DFT results

Formula; Space group; Functional; Result
Sr2CaP2O8; R-3m; GGA-PBEsol; "elastic tensor component C33 216.1 GPa; elastic tensor component C44 42.48 GPa; Poisson's ratio νH in the Hill approximation 0.288; longitudinal sound velocity vl (polycrystalline) 6.266 km s⁻¹; transverse acoustic velocity vT in polycrystalline form 3.420 km s⁻¹; Debye temperature from elastic constants 492.1 K"
MgCuP; P4/nmm; WC; "elastic tensor component C33 169.6 GPa; elastic tensor component C44 60.54 GPa; Poisson's ratio νH in the Hill approximation 0.295"
As1 Sc1 Y1; No. 129; GGA-PBEsol; "elastic tensor component C33 185.4 GPa; elastic tensor component C44 55.67 GPa; Poisson's ratio νH in the Hill approximation 0.221; longitudinal sound velocity vl (polycrystalline) 5.543 km s⁻¹; transverse acoustic velocity vT in polycrystalline form 3.317 km s⁻¹; Debye temperature from elastic constants 393.1 K"
Co1 Ge2 Nb1; No. 129; GGA-PBEsol; "elastic tensor component C33 257.4 GPa; elastic tensor component C44 121.5 GPa; Poisson's ratio νH in the Hill approximation 0.250; longitudinal sound velocity vl (polycrystalline) 6.025 km s⁻¹; transverse acoustic velocity vT in polycrystalline form 3.477 km s⁻¹; Debye temperature from elastic constants 472.1 K"
BaCaBi; P4/nmm; HSE; "elastic tensor component C33 28.51 GPa; elastic tensor component C44 6.42 GPa; Poisson's ratio νH in the Hill approximation 0.283; longitudinal sound velocity vl (polycrystalline) 2.600 km s⁻¹; transverse acoustic velocity vT in polycrystalline form 1.431 km s⁻¹; Debye temperature from elastic constants 138.9 K"
Pd1 W2; No. 129; r²SCAN; "elastic tensor component C33 369.8 GPa; elastic tensor component C44 21.56 GPa; Poisson's ratio νH in the Hill approximation 0.420; longitudinal sound velocity vl (polycrystalline) 4.487 km s⁻¹; transverse acoustic velocity vT in polycrystalline form 1.664 km s⁻¹; Debye temperature from elastic constants 225.5 K"
Ge1 La2 Ru2 Si1; No. 99; GGA-PBEsol; "elastic tensor component C33 91.19 GPa; elastic tensor component C44 20.49 GPa; Poisson's ratio νH in the Hill approximation 0.284; longitudinal sound velocity vl (polycrystalline) 4.171 km s⁻¹; transverse acoustic velocity vT in polycrystalline form 2.292 km s⁻¹; Debye temperature from elastic constants 275.3 K"
Cu1 In4 Pd2; No. 166; GGA-PBEsol; "elastic tensor component C33 129.2 GPa; elastic tensor component C44 34.84 GPa; Poisson's ratio νH in the Hill approximation 0.419"
Ge4 Si6 W5; No. 107; GGA-PBEsol; "elastic tensor component C33 476.8 GPa; elastic tensor component C44 189.3 GPa; Poisson's ratio νH in the Hill approximation 0.175"
P1 Te1 Y2; No. 160; HSE; "elastic tensor component C33 152.5 GPa; elastic tensor component C44 58.63 GPa; Poisson's ratio νH in the Hill approximation 0.229"
Ge1 Ni1 Zr4; No. 97; GGA-PBEsol; "elastic tensor component C33 125.8 GPa; elastic tensor component C44 54.86 GPa; Poisson's ratio νH in the Hill approximation 0.383; longitudinal sound velocity vl (polycrystalline) 4.755 km s⁻¹; transverse acoustic velocity vT in polycrystalline form 2.068 km s⁻¹; Debye temperature from elastic constants 262.4 K"
Co1 Hf3 Sb2 Zr3; No. 189; HSE; "elastic tensor component C33 214.6 GPa; elastic tensor component C44 99.00 GPa; Poisson's ratio νH in the Hill approximation 0.239"
Ta4CN3; P-6m2; GGA-PBEsol; "elastic tensor component C33 851.3 GPa; elastic tensor component C44 214.5 GPa; Poisson's ratio νH in the Hill approximation 0.224; longitudinal sound velocity vl (polycrystalline) 6.628 km s⁻¹; transverse acoustic velocity vT in polycrystalline form 3.956 km s⁻¹; Debye temperature from elastic constants 590.1 K"
Pd3 Te1; No. 82; GGA-PBEsol; "elastic tensor component C33 183.1 GPa; elastic tensor component C44 4.60 GPa; Poisson's ratio νH in the Hill approximation 0.468; longitudinal sound velocity vl (polycrystalline) 3.883 km s⁻¹; transverse acoustic velocity vT in polycrystalline form 0.954 km s⁻¹; Debye temperature from elastic constants 126.4 K"
C2 P2 Ti3 V1; No. 156; GGA-PBEsol; "elastic tensor component C33 383.6 GPa; elastic tensor component C44 203.5 GPa; Poisson's ratio νH in the Hill approximation 0.259; longitudinal sound velocity vl (polycrystalline) 8.690 km s⁻¹; transverse acoustic velocity vT in polycrystalline form 4.957 km s⁻¹; Debye temperature from elastic constants 719.8 K"
Al4 Co2 Nb1 Ru3; No. 99; r²SCAN; "elastic tensor component C33 364.1 GPa; elastic tensor component C44 105.9 GPa; Poisson's ratio νH in the Hill approximation 0.276; longitudinal sound velocity vl (polycrystalline) 6.702 km s⁻¹; transverse acoustic velocity vT in polycrystalline form 3.728 km s⁻¹; Debye temperature from elastic constants 523.3 K"
Cd1 Mg1 Se2; No. 122; r²SCAN; "elastic tensor component C33 63.27 GPa; elastic tensor component C44 23.92 GPa; Poisson's ratio νH in the Hill approximation 0.353; longitudinal sound velocity vl (polycrystalline) 4.029 km s⁻¹; transverse acoustic velocity vT in polycrystalline form 1.919 km s⁻¹; Debye temperature from elastic constants 212.9 K"
Sc4O5; I4/m; GGA-PBEsol; "elastic tensor component C33 373.0 GPa; elastic tensor component C44 85.90 GPa; Poisson's ratio νH in the Hill approximation 0.247; longitudinal sound velocity vl (polycrystalline) 8.582 km s⁻¹; transverse acoustic velocity vT in polycrystalline form 4.976 km s⁻¹; Debye temperature from elastic constants 730.5 K"
Cs1 P2 Ru2; No. 139; HSE; "elastic tensor component C33 58.34 GPa; elastic tensor component C44 17.99 GPa; Poisson's ratio νH in the Hill approximation 0.246; longitudinal sound velocity vl (polycrystalline) 4.285 km s⁻¹; transverse acoustic velocity vT in polycrystalline form 2.487 km s⁻¹; Debye temperature from elastic constants 289.8 K"
Zr4AgZn; P4/mmm; GGA-PBEsol; "elastic tensor component C33 127.6 GPa; elastic tensor component C44 71.44 GPa; Poisson's ratio νH in the Hill approximation 0.340; longitudinal sound velocity vl (polycrystalline) 4.687 km s⁻¹; transverse acoustic velocity vT in polycrystalline form 2.309 km s⁻¹; Debye temperature from elastic constants 283.9 K"
Al1 Ge1 O3; No. 162; GGA-PBEsol; "elastic tensor component C33 201.8 GPa; elastic tensor component C44 43.84 GPa; Poisson's ratio νH in the Hill approximation 0.278; longitudinal sound velocity vl (polycrystalline) 7.459 km s⁻¹; transverse acoustic velocity vT in polycrystalline form 4.137 km s⁻¹; Debye temperature from elastic constants 604.0 K"
Pt7Zn2; P-31m; r²SCAN; "elastic tensor component C33 353.7 GPa; elastic tensor component C44 54.89 GPa; Poisson's ratio νH in the Hill approximation 0.362; longitudinal sound velocity vl (polycrystalline) 4.260 km s⁻¹; transverse acoustic velocity vT in polycrystalline form 1.984 km s⁻¹; Debye temperature from elastic constants 270.5 K"
Ru1 Si2 Zr6; No. 189; HSE; "elastic tensor component C33 163.2 GPa; elastic tensor component C44 70.37 GPa; Poisson's ratio νH in the Hill approximation 0.307; longitudinal sound velocity vl (polycrystalline) 5.594 km s⁻¹; transverse acoustic velocity vT in polycrystalline form 2.954 km s⁻¹; Debye temperature from elastic constants 365.1 K"
Sr4CaAl9; R-3m; HSE; "elastic tensor component C33 96.54 GPa; elastic tensor component C44 29.75 GPa; Poisson's ratio νH in the Hill approximation 0.204"